## Re (space group No. 194), unsupported 0.72-nm-thick nanosheet with (101̄0) faces, made, 6 atomic layers, both surfaces Re-terminated and cleaved 0.80 Å above the next layer, T = 300 K, transport along [12̄10]
r²SCAN results
remark: not checked against measurements
width-normalized ballistic conductance: 12.3 G₀/nm
ballistic electrical conductance divided by cross-section area: 1.33 ×10¹⁵ S/m²
conductance per unit cross section relative to bulk in the ballistic limit: 1.20
electrical conductivity normalized to the bulk value for the same constant relaxation time: 1.06

## TaAs (space group No. 109), unsupported 0.59-nm-thick nanosheet with (001) faces, made, asymmetric slab of 4 atomic layers, ordered H adlayer (8.4 atoms/nm²) on the Ta-terminated top surface, 300 K, transport along the lower-conductivity in-plane <100> direction
r²SCAN results
remark: not checked against measurements; magnetic here, unlike the bulk, perhaps spuriously; functionals differ widely on its moments
ballistic conductance per unit width at E − E_F = -0.2 eV: 3.37 G₀/nm
ballistic conductance per unit width at E − E_F = -0.1 eV: 2.82 G₀/nm
ballistic conductance per unit width at E − E_F = +0.1 eV: 2.05 G₀/nm
ballistic conductance per unit width at E − E_F = +0.2 eV: 2.15 G₀/nm

## TiSi₂ (space group No. 70), unsupported 1.07-nm-thick nanosheet with (001) faces, made, lattice parameters ordered a < b < c, thickness 5 atomic layers, top face covered with an ordered layer of adsorbed chlorine at 5.1 atoms/nm², [11̄0] transport at 300 K
r²SCAN results
remark: not checked against measurements
ballistic conductance per unit width at E − E_F = -0.2 eV: 5.74 G₀/nm
ballistic conductance per unit width at E − E_F = -0.1 eV: 4.81 G₀/nm
ballistic conductance per unit width at E − E_F = +0.1 eV: 4.66 G₀/nm
ballistic conductance per unit width at E − E_F = +0.2 eV: 5.58 G₀/nm

## NbSi₂ (space group No. 180), unsupported 1.1-nm-thick nanosheet with (0001) faces, made, conduction along [101̄0] at 300 K, 5 atomic planes thick
PBEsol + non-self-consistent spin-orbit coupling on rescaled r2SCAN geometries results
remark: not checked against measurements
width-normalized ballistic conductance: 7.57 G₀/nm
ballistic electrical conductance divided by cross-section area: 0.537 ×10¹⁵ S/m²
conductance per unit cross section relative to bulk in the ballistic limit: 1.54
electrical conductivity normalized to the bulk value for the same constant relaxation time: 1.02

## NbP (space group No. 109), unsupported 0.67-nm-thick nanosheet with (100) faces, made, 4 atomic planes, ordered array of 2.6 Cl adatoms per nm² on the upper surface, at 300 K, current flow in the [010] direction
PBEsol + non-self-consistent spin-orbit coupling on rescaled r2SCAN geometries results
remark: not checked against measurements
width-normalized ballistic conductance: 3.46 G₀/nm
ballistic electrical conductance divided by cross-section area: 0.404 ×10¹⁵ S/m²
conductance per unit cross section relative to bulk in the ballistic limit: 6.94
electrical conductivity normalized to the bulk value for the same constant relaxation time: 3.77
ballistic conductance normalized to the clean-film value in the same crystallographic direction: 0.852

## IrAl (space group No. 221), unsupported 5.08-nm-thick nanosheet with (110) faces, made, conduction along [11̄0] at 300 K, 24 atomic planes thick
r²SCAN results
remark: not checked against measurements
ballistic conductance per unit width at E − E_F = -0.2 eV: 15.6 G₀/nm
ballistic conductance per unit width at E − E_F = -0.1 eV: 16.7 G₀/nm
ballistic conductance per unit width at E − E_F = +0.1 eV: 17.3 G₀/nm
ballistic conductance per unit width at E − E_F = +0.2 eV: 20.1 G₀/nm

## WC (space group No. 187), unsupported 1.28-nm-thick nanosheet with (0001) faces, made, 9 atomic layers, W-terminated on both sides, ordered N adlayer of 6.8 atoms/nm² on the top surface, T = 300 K, transport along [11̄00]
PBEsol on rescaled r2SCAN geometries results
remark: not checked against measurements
width-normalized ballistic conductance: 8.18 G₀/nm
ballistic electrical conductance divided by cross-section area: 0.498 ×10¹⁵ S/m²
conductance per unit cross section relative to bulk in the ballistic limit: 1.64
electrical conductivity normalized to the bulk value for the same constant relaxation time: 1.36
ballistic conductance normalized to the clean-film value in the same crystallographic direction: 1.17

## Al₃Sc (space group No. 221), unsupported 1.3-nm-thick nanosheet with (110) faces, made, 9 atomic layers, Al-terminated on both sides, ordered N adlayer of 4.2 atoms/nm² on the top surface, T = 300 K, transport along [11̄0]
r²SCAN results
remark: not checked against measurements
width-normalized ballistic conductance: 5.19 G₀/nm
ballistic electrical conductance divided by cross-section area: 0.309 ×10¹⁵ S/m²
conductance per unit cross section relative to bulk in the ballistic limit: 0.541
electrical conductivity normalized to the bulk value for the same constant relaxation time: 0.260
ballistic conductance normalized to the clean-film value in the same crystallographic direction: 0.725

## Al₃Zr (space group No. 139), unsupported 2-nm-thick nanosheet with (101) faces, made, D023, 41 atomic planes, Al on top and bottom, termination cut 0.49 Å over the next Al layer, 300 K, j ∥ [11̄1̄]
r²SCAN results
remark: not checked against measurements
ballistic conductance per unit width at E − E_F = -0.2 eV: 6.41 G₀/nm
ballistic conductance per unit width at E − E_F = -0.1 eV: 6.76 G₀/nm
ballistic conductance per unit width at E − E_F = +0.1 eV: 4.97 G₀/nm
ballistic conductance per unit width at E − E_F = +0.2 eV: 4.43 G₀/nm

## Mo₃Si (space group No. 223), unsupported 1.16-nm-thick nanosheet with (100) faces, made, 9 atomic layers thick, two Mo/Si-terminated surfaces, T = 300 K, current parallel to the more resistive in-plane <100> axis
RPBE on rescaled r2SCAN geometries results
remark: not checked against measurements
ballistic conductance per unit width at E − E_F = -0.2 eV: 9.92 G₀/nm
ballistic conductance per unit width at E − E_F = -0.1 eV: 10.8 G₀/nm
ballistic conductance per unit width at E − E_F = +0.1 eV: 10.6 G₀/nm
ballistic conductance per unit width at E − E_F = +0.2 eV: 10.6 G₀/nm

## CoSi (space group P213), free-standing 0.62 nm thick (110) film, 12 atomic layers, both faces Si-terminated and cut 0.58 Å above the next Co/Si layer, with 3.7 F atoms/nm² adsorbed in an ordered layer on the top face, 300 K, current along [001]
r²SCAN results
remark: not checked against measurements; magnetic here, unlike the bulk, perhaps spuriously; functionals differ widely on its moments; very sensitive to the Fermi level
ballistic conductance per unit width at E − E_F = -0.2 eV: 2.00 G₀/nm
ballistic conductance per unit width at E − E_F = -0.1 eV: 1.44 G₀/nm
ballistic conductance per unit width at E − E_F = +0.1 eV: 0.803 G₀/nm
ballistic conductance per unit width at E − E_F = +0.2 eV: 1.56 G₀/nm

## HfN (space group Fm-3m), free-standing 0.65 nm thick (111) film, 5 atomic layers, both faces Hf-terminated, 300 K, current along [10-1]
r²SCAN results
remark: not checked against measurements; magnetic here, unlike the bulk, perhaps spuriously
ballistic conductance per unit width at E − E_F = -0.2 eV: 7.22 G₀/nm
ballistic conductance per unit width at E − E_F = -0.1 eV: 5.98 G₀/nm
ballistic conductance per unit width at E − E_F = +0.1 eV: 3.48 G₀/nm
ballistic conductance per unit width at E − E_F = +0.2 eV: 3.18 G₀/nm